DFT-HSE06 gives Te-site In in free-standing 2H-MoTe₂ single layer (remark: such sites, shapes and spins missed their lab check) a net spin moment (charge +1) of 0.0 μB, a distance from the In atom to its nearest neighbour, Mo (charge +1) of 3.52 Å, a Bader charge of the In atom (charge +1) of 0.47 e, a net spin moment (charge 0) of 3 μB, a distance from the In atom to its nearest neighbour, Mo (charge 0) of 2.95 Å and a Bader charge of the In atom (charge 0) of 0.35 e.
PBEsol on HSE06 geometries predicts that substitutional copper in diamond (C) (charge -2, spin 1/2, about Cs symmetry, nucleus: C with 3 C at 1.49 to 1.50 Å and 1 Cu at 1.79 Å, 1.79 Å from the atom with the most spin) has an isotropic ¹³C hyperfine coupling a of 66.2 MHz, an axial ¹³C hyperfine coupling b (A∥ = a + 2b) of 32.4 MHz and a net spin on the atom (in its Voronoi cell) of 0.263 electrons.
optB88-vdW//rev-vdW-DF2 gives CO adsorbed on Si-terminated C49-TiSi2(021) (axes a < c < b) (remark: the same calculation in rev-vdW-DF2 missed its lab check on binding energies) a harmonic free energy of adsorption at 10 Pa (200 °C) of 0.06 eV, a harmonic free energy of adsorption at 10 Pa (300 °C) of 0.29 eV and a harmonic free energy of adsorption at 10 Pa (400 °C) of 0.51 eV.
r2SCAN+rVV10 gives Sc- and Ta-codoped o-Hf₀.₅Zr₀.₅O₂ (Pca2₁), Sc at 6.25% and Ta at 6.25% of the cation sublattice (fully relaxed, one Hf₁₄Zr₁₄Sc₂Ta₂O₆₄ SQS, uniform shift-across (SA) switching path through Pbcm, O passing through the cation planes) a mean travel of the anions relative to the cations of 0.692 Å and an effective charge of an anion over its travel of -2.03 e.
ωB97M-V//ωB97X-D3(BJ) gives gaseous NiCl2(OH2) (name: aquadichloronickel) (remark: not checked against measurements) a vertical ionization energy of 10.63 eV, a vertical electron affinity of 2.02 eV, an adiabatic electron affinity (the anion is in loosely held pieces) of 2.56 eV and an anion vertical detachment energy (the anion is in loosely held pieces) of 3.49 eV.
RPBE//rev-vdW-DF2 predicts that the reaction 17 CuAl2(s) + Cu(acac)2(g) → 4/3 Al2O3(s) + 10/3 Al4C3(s) + 18 CuAl(s) + 7 H2(g) (acac: acetylacetonate) (remark: this method missed its lab check, putting depositions too far uphill) has an electronic reaction energy of -11.14 eV, a reaction free energy with each gas at 1 bar (200 °C) of -14.36 eV, a reaction free energy with each gas at 1 bar (300 °C) of -14.67 eV and a reaction free energy with each gas at 1 bar (400 °C) of -14.99 eV.
PBEsol on rescaled r2SCAN geometries gives a single Cl atom inserted into amorphous Ta₂N (in one cell, at the most stable site, with nearby atoms Ta 2.40, Ta 2.63, Ta 2.81, Ta 2.83, Ta 2.87, Ta 2.89 Å away, without zero-point energy) (remark: not checked against measurements; a most stable site has a host atom moved to another place, and a lower one may have been missed; a learned potential made the glass) a solution energy at the most stable site (per atom, from Cl2 gas) of -0.52 eV.
HSE06 on r2SCAN geometries predicts that an O atom (neighbours In at 2.07 Å (which has 5 O), In at 2.09 Å (6 O), In at 2.20 Å (6 O); 3.6 Å from the defect) at an O vacancy (charge 0; the missing O was bonded to 2 In, 1 Ga and 1 Zn; nearest metals In at 1.6 Å, In at 2.0 Å, Zn at 2.5 Å, Ga at 2.8 Å and Zn at 3.6 Å) in amorphous 5:1:3 indium-gallium-zinc oxide (remark: such values missed their lab check; a learned potential made the glass) has a quadrupole coupling C_Q of ¹⁷O of 3.43 MHz and a field-gradient asymmetry η of 0.58.
DFT-r2SCAN predicts that an O atom (bonded to 3 In and 1 Ga; 3.83 Å from the defect) at an O vacancy (charge +2; the missing O was bonded to 3 In and 1 Ga; nearest metals Ga at 2.2 Å, In at 2.2 Å, In at 2.3 Å, In at 2.6 Å and Ga at 3.4 Å) in amorphous form of InGaZnO₄ (remark: not checked against measurements; a learned potential made the glass; without the cell's charged background, about 0.2 eV higher per unit of positive charge; with the core hole its sign may differ) has an initial-state O 1s binding-energy shift (relative to its element's mean in the defect-free film) of 0.61 eV and an initial-state O 1s binding-energy shift (relative to the same atom without the defect) of 0.24 eV.
optB88-vdW on rev-vdW-DF2 geometries gives an ordered monolayer of the silanetriol C6H8O3Si (O-H* + R-Si(OH)3 → O-Si(OH)2R* + H2O, R = phenyl) on surface-hydroxylated alpha-Al₂O₃(0001) with bridged OH groups at an areal density of 15.3 nm⁻² (5.11 molecules per square nanometre, with 2 in the computational cell) (remark: not checked against measurements; the silanes aren't cross-linked) a reaction energy per molecule (from the uncoated surface and the gas, negative if favourable) of 0.08 eV.
DFT-PBEsol predicts that a single Fe adatom on monolayer MoS2 (unreacted with the surface) (remark: the same calculation in r2SCAN+rVV10 missed its lab check) has a binding energy against the free atom (positive if bound) of 2.87 eV.
DFT-r2SCAN predicts that interstitial O at the asymmetric 61.9° grain boundary (1 -5 5)/(-7 -1 1) (Σ17) in bcc Mo (site ranked 32 of 60 from the most stable by a learned potential, 0.71 solute atoms per nm²) has a shortest O-Mo distance of 2.01 Å, a Bader charge of the O solute of -1.29 e and a Voronoi volume of the O solute of 9.7 Å³.
ωB97M-V//PBE0-D3(BJ) gives the gas-phase reaction SeH(OEt) → Se + EtOH (remark: not checked against measurements; the products need a change of spin) an activation enthalpy at 298 K (one step) of 169.0 kJ/mol, a Gibbs energy of activation at 298 K and 1 bar (one step) of 170 kJ/mol, a Gibbs energy of activation at 500 K and 1 bar (one step) of 171 kJ/mol and a Gibbs energy of activation at 700 K and 1 bar (one step) of 173 kJ/mol.
transition-state theory with Eckart tunneling on PBE0-D3(BJ)//ωB97X-D3(BJ) predicts that the gas-phase oxidative addition Ru(C2H5)Cp(CO) + NH3 → RuH(C2H5)(NH2)Cp(CO) (remark: the same calculation in ωB97M-V missed its lab check on rates; may be far slower at low pressure) has a log10 of the rate constant in cm³ molecule⁻¹ s⁻¹ (100 °C, high-pressure limit) of -27.5, a log10 of the rate constant in cm³ molecule⁻¹ s⁻¹ (200 °C, high-pressure limit) of -24.5, a log10 of the rate constant in cm³ molecule⁻¹ s⁻¹ (300 °C, high-pressure limit) of -22.5 and a log10 of the rate constant in cm³ molecule⁻¹ s⁻¹ (400 °C, high-pressure limit) of -21.1.
DFT-r2SCAN gives the complex formed by interstitial hydrogen and the silicon vacancy in beta-Si₃N₄ (charge -3, Cs symmetry, local vibrational mode: the highest of 2 found about its light atoms, mainly a stretch of N-H) an isotope shift of the harmonic wavenumber (D in place of the defect's H) of -877.5 cm-1, a harmonic H/D wavenumber ratio (D in place of the defect's H) of 1.368 and an isotope shift of the harmonic wavenumber (¹⁵N in place of ¹⁴N at an N 1.03 Å from the defect's H) of -7.1 cm-1.
r2SCAN+rVV10//rev-vdW-DF2 predicts that cyclo[CH(SiI₃)CHCHCHCH]* decomposition to (Cp)* and SiI₃* over Si-terminated TiSi(210) (indexed with b < c < a) (remark: not checked against measurements; an adsorbate has partly split) has a reaction energy (each species adsorbed separately) of -1.15 eV.